First-principles data

the gas-phase ligand exchange HfF4 + Al(CH3)3 → Hf(CH3)F3 + Al(CH3)2F | ωB97X-D3(BJ) | Hf-F distance (reacting bond in the first reactant): 1.90 Å | Hf-F Mayer bond order (reacting bond in the first reactant): 0.98 | Hirshfeld charge on the Hf in the first reactant: 1.07 e | Al-C distance (reacting bond in the second reactant): 1.96 Å | Al-C Mayer bond order (reacting bond in the second reactant): 1.05 | Hirshfeld charge on the Al in the second reactant: 0.59 e